Formula, Space group, Case, Functional, Remark, Result
HInO2, "Pmn2_1, #31", -, SevenNet-0+D3(BJ) (machine-learned potential), -, formation energy from the elements -1.5 eV atom⁻¹
wilkmanite (trinickel tetraselenide), "C2/m, #12", "(110) facet, thickness t = 3.5 Å", DFT-PBEsol, doubtful, N(E) within ~0.2 eV of E_F 0.660 states/eV per atom
molybdenum diarsenide, "I4/mmm, #139", "(100) facet, thickness t = 5.0 Å", RPBE, doubtful: it includes the strain energy of another functional's geometry, surface energy γ 0.7 J/m2
SnSi3, "Pmma, #51", "(100) facet, 4.0-Å-thick slab passivated with hydrogen", DFT-PBEsol, -, ionization energy 5.0 eV
Mg3CdO4, P-43m, -, DFT (LDA), doubtful: it includes the strain energy of another functional's geometry, alloy formation enthalpy from the F-43m parent compounds CdO and MgO -7.958 meV atom⁻¹
GaIn2AlP3As, "P1, #1", -, DFT-PBEsol, -, volume 23 Å³/atom
MgP2SnS6, -, 2D sheet, DFT-r2SCAN, -, a-axis length 6.360 Å; thickness excluding van der Waals radii 3.353 Å
PbSnSSe, R3m, "(11-20) surface, 8.4 Å film", DFT-PBEsol, -, surface energy γ 0.3 J/m2
MgCaCl4, "C2/m, #12", "substitutional O on the Cl site (next to 1 Ca and 2 Mg), sublattice concentration 1/24", DFT (LDA), -, theoretical widest gap in the density of states around E_F 4.190 eV; theoretical gap between the highest occupied and lowest unoccupied levels 0.577 eV
Ga3Al2ScAs6, "P31m, #157", -, PET-MAD-S 1.6 (machine-learned potential), -, volume 24 Å³/atom
Ge5C7, "Cm, #8", -, PET-MAD-S 1.6 (machine-learned potential), -, formation energy from the elements 0.8 eV atom⁻¹
niobium monoboride, -, "slab model of the (001) surface, ca. 8 Å thick, outermost niobium exchanged for vanadium", DFT (LDA), -, work function 4.3 eV
NbTaC, "P3m1, #156", -, DFT (LDA), -, N(E) within ~0.2 eV of E_F 0.321 states/eV per atom; mean magnitude of the group velocity on the Fermi surface 3.373 10⁵ m/s
Pd4S, P-421c, "O substituting for S, 1 in 8", DFT-r2SCAN, -, a-axis length 5.116 Å; c-axis lattice parameter 5.643 Å; mean distance between the dopant and its 8 nearest neighbours 2.404 Å; per-atom volume change ΔV/V_0 -0.843 %
SnGe2SSe2, P3m1, "neutral Sn-on-Ge antisite (next to 3 S and 3 Se), 24-atom cell, from the pure elements", DFT (LDA), -, formation enthalpy -0.2 eV
In4Sb3As, "P-43m, #215", "substitutional Hg on the In site, sublattice concentration 1/16", DFT-r2SCAN, -, ΔE_sub 1.0 eV